scission of surface-bound CHCHO into surface-bound HCO and CH on Ni(111) was studied in rev-vdW-DF2 (remark: this method missed its lab check), where its E_a from the adsorbed reactant equals 0.77 eV.
SiHCl₃ on NH₂/H-terminated Si(100)-(2×1), one of each per dimer, with the NH₂ groups all on one side of the dimer row (intact molecule, surface coverage 0.85 nm^-2) was studied in r2SCAN+rVV10 (remark: distant slab atoms move, so it may depend on the cell's size), where its net QTAIM charge of the adsorbate equals -0.06 e and its adsorption-induced vacuum level shift equals 1.07 eV.